DFT results

adsorbed HCl on Ir(111) with preadsorbed Cl at 7.8 atoms/nm², supercell area of 1.03 nm² / rev-vdW-DF2 (remark: the search may have missed a lower arrangement of the layer) / intramolecular Cl–H bond length of the adsorbed species: 1.31 Å
HCl adsorbed on the Cl-precovered (3.5 nm⁻²), Ni/Si-terminated NiSi(111) surface, supercell area of 1.16 nm² / rev-vdW-DF2 / intramolecular Cl–H bond length of the adsorbed species: 1.31 Å
HCl adsorbed on Si-terminated tetragonal MoSi2(112) precovered with 3.2 CH per nm², supercell area of 1.24 nm² / rev-vdW-DF2 / intramolecular Cl–H bond length of the adsorbed species: 1.32 Å
HCl adsorbate on NiSi2(111), Si-terminated / rev-vdW-DF2 / intramolecular Cl–H bond length of the adsorbed species: 1.31 Å
HCl adsorbed on Si-terminated C54-TiSi2(111) precovered with 10.3 Cl per nm², 1.36 nm² cell / rev-vdW-DF2 (remark: the surface itself rearranges; the layer rearranges into a lower form than its reference; an adsorbed state may be short-lived; the layer has a lower arrangement that the search missed; may include a further rebuilding of the surface) / intramolecular Cl–H bond length of the adsorbed species: 1.30 Å
Ti(N(CH3)2)2(HCl)(NH2) adsorbed on N/Ti-terminated TiN(100) / rev-vdW-DF2 (remark: some starts fell apart, so it may be short-lived) / intramolecular Cl–H bond length of the adsorbed species: 1.31 Å
HCl adsorbed on Si-terminated PtSi(011) (axes b < a < c) / rev-vdW-DF2 / intramolecular Cl–H bond length of the adsorbed species: 1.31 Å
adsorbed HCl on Mo(110) with preadsorbed Cl at 8.9 atoms/nm², supercell area of 1.12 nm² / rev-vdW-DF2 / intramolecular Cl–H bond length of the adsorbed species: 1.30 Å
HCl* on Si-terminated CoSi2(111) precovered by SiCl* at 5.4 nm⁻², supercell area of 1.12 nm² / rev-vdW-DF2 / intramolecular Cl–H bond length of the adsorbed species: 1.32 Å
HCl adsorbed on the Cl-precovered (8.5 nm⁻²), Al/Ni-terminated NiAl(110) surface, supercell area of 0.94 nm² / rev-vdW-DF2 / intramolecular Cl–H bond length of the adsorbed species: 1.30 Å
HCl adsorbed on Al/Rh-terminated RhAl(110) / rev-vdW-DF2 (remark: some starts fell apart, so it may be short-lived) / intramolecular Cl–H bond length of the adsorbed species: 1.33 Å